- amorphous InGaZnO4, O atom (bonded to 1 In and 2 Ga; 2.47 Å from the defect) at an O vacancy holding two H (charge 0; as two H on metals; the missing O was bonded to 2 Ga and 1 Zn; nearest metals Ga at 1.7 Å, Ga at 1.9 Å, Zn at 2.0 Å, Zn at 3.8 Å and In at 3.9 Å): DFT (r2SCAN) (remark: not checked against measurements; a learned potential made the glass; with the core hole its sign may differ) initial-state ΔBE(O 1s) vs. the O mean in the defect-free film 0.21 eV, ΔEB(O 1s, initial state) with respect to the same site in the defect-free cell -0.09 eV